| crystal | space group | functional | remark | result |
|---|---|---|---|---|
| potassium indium hydride K2InH5 | P4/mmm, #123 | N12 | - | hole effective mass (harmonic mean over directions) 0.774 m0; GH 10.46 GPa; Young's modulus E in the Hill approximation 26.03 GPa; elastic modulus C11 33.31 GPa; elastic modulus C12 1.59 GPa |
| indium gallium oxide In3GaO6 | R3, #146 | HISS | - | computed band gap 4.05 eV |
| strontium calcium oxide SrCa2O3 | P-3m1, #164 | AM05 | - | hole effective mass (harmonic mean over directions) 0.840 m0 |
| BaPt3Ag2 | P6/mmm | PBEsol | without LO-TO splitting | top zone-centre optical mode 214 1/cm |